Computed values

the reaction BH2OC(CH3)(CHC(CH3)(O))* → BHOC(CH3)(CHC(CH3)(O))* + H* on Ru(10-15)
functional: optB88-vdW//rev-vdW-DF2
remark: the same calculation in rev-vdW-DF2 missed its lab check; a lower, chelated state may have been missed
forward activation barrier from the adsorbed reactant: 0.09 eV

the reaction (CH3)2NNH2* → N(CH3)2* + NH2* on Ir(111) precovered with 7.8 NH per nm², 1.03 nm² cell
functional: optB88-vdW//rev-vdW-DF2
remark: the same calculation in rev-vdW-DF2 missed its lab check on clean surfaces' barriers; the layer has a lower arrangement that the search missed
forward activation barrier from the adsorbed reactant: 0.79 eV

RhCl(PF3)2(a) → RhCl(PF3)(a) + PF3(a) on oxygen-precovered rhodium (111) at 5.1 O nm⁻², cell cross-section 1.57 nm^2
functional: RPBE//rev-vdW-DF2
remark: the barrier may be too high, as the path starts above the reactants' lowest state
forward activation barrier from the adsorbed reactant: 0.88 eV
Ea,app (from the gas-phase reactant): 0.07 eV
coverage-induced shift of the transition-state energy from its clean-surface value, both relative to the gas phase: 1.48 eV